Within r2SCAN, 3C-SiC (space group F-43m) doped with 1.5×10²¹ cm⁻³ P occupying 3.12% of the Si sites (ordered neutral dopants, r2SCAN lattice parameters of the pristine host, site symmetry -43m) (remark: not checked against measurements) is found to have an average P nearest-neighbor distance of 1.826 Å, an off-centre displacement of phosphorus of 0.00 Å and a ⟨dNN⟩ of the replaced atom in the pure host of 1.887 Å. the gas-phase dissociation SiBr(OMe)2 → SiBr(OMe) + OCH3 was studied in r2SCAN-D4//ωB97X-D3(BJ) (remark: not checked against measurements), where its dissociation energy at 0 K equals 2.94 eV. gaseous MoO2Me (name: methyldioxomolybdenum) was studied in ωB97M-V//ωB97X-D3(BJ) (remark: a ground state's spin is unsure), where its Mo 4d component of the MO hosting the attached electron after geometry relaxation of the anion equals 71 %, its O 2p component of the MO hosting the attached electron after geometry relaxation of the anion equals 19 %, its residual weight of the relaxed anion's extra-electron orbital after projecting out the occupied free-atom shells equals 6 % and its root-mean-square orbital radius r_rms of the excess electron (relaxed anion) equals 1.4 Å. The added Ga atom (originally bonded to 6 F) carrying 1 hfac (the surface has 1 F fewer) on GaF3(01-12) with a single extra GaF3 formula unit (2.01 nm² surface cell) was studied in r2SCAN+rVV10, where its Bader charge of the Ga atom equals 2.13 e, its sum of the Bader charges of the ligands equals -0.62 e, its Δz of the Ga atom (positive outward) equals 0.92 Å, its length of the shortest bond between Ga and a surface atom equals 1.87 Å and its number of bonds still linking the Ga atom to the surface equals 2. Within r2SCAN on HSE06 geometries, Sn on Si's site next to interstitial Fe in diamond cubic Si (Fd-3m) (charge +1, spin 3/2, about C2v symmetry, nucleus: Si with 4 Si at 2.34 to 2.41 Å and 1 Fe at 2.77 Å, 2.77 Å from the atom with the most spin, mean of 4 alike) is found to have a Voronoi spin population of the atom of -0.009 electrons. The reaction HF(g) → HF(surface, split or whole) on 4H-SiC(0001), with one H on each top Si atom, after adsorbing 6.1 HF per nm² (0.98 nm² surface cell) was studied in r2SCAN+rVV10 (remark: this method missed its lab check on metals; a rebuilt layer, which a real surface needn't reach; on the hexagonally stacked one of this polytype's two terraces), where its coverage-averaged reaction energy, 0 → this coverage equals -0.97 eV and its ΔEr averaged over the coverage interval starting at 4.1 nm⁻² and ending at this coverage equals -0.79 eV. Within r2SCAN+rVV10, a single Ir adatom at a close-packed step of fcc Co(100) (remark: the adatom is metastable, as it's lower once it enters or rearranges the surface) is found to have an adsorption energy difference between the foot of the step and the terrace (step minus terrace, negative if the step is favored) of -0.569 eV. Within HSE06, antimony substituting for sulfur (Sb_S) in wurtzite CdS (P6_3mc) (remark: not checked against measurements) is found to have a (+1/+3) CTL above the VBM of 0.60 eV, a (+1/+3) CTL below the CBM of 1.62 eV, a (0/+1) CTL above the VBM of 0.62 eV, a (0/+1) CTL below the CBM of 1.60 eV, a (-1/0) CTL above the VBM of 1.28 eV and a (-1/0) CTL below the CBM of 0.95 eV.